First-principles data

amorphous SiO2 surface with an OH density of 4.1 nm⁻², tetraisopropoxohafnium adsorbed on a full inhibitor layer of bis(dimethylamino)dimethylsilane (bound by SiMe2(NMe2)2 + H* → SiC4H12N* + C2H7N; 2.1 per nm²), less one molecule per cell,, 1.45 nm² cell; transition-state theory on rev-vdW-DF2//r2SCAN+rVV10 (remark: not checked against measurements; crowded by its periodic images; one patch of a glass that a learned potential made; the reference layer relaxed to a lower form; the slab has a lower form; with estimated vibrations); Arrhenius desorption activation energy of the intact molecule at 250 °C: 0.97 eV; 150 °C rate constant for desorption as the intact molecule, as log10(k/s⁻¹): 8.3; 250 °C rate constant for desorption as the intact molecule, as log10(k/s⁻¹): 10.5; 350 °C rate constant for desorption as the intact molecule, as log10(k/s⁻¹): 12.0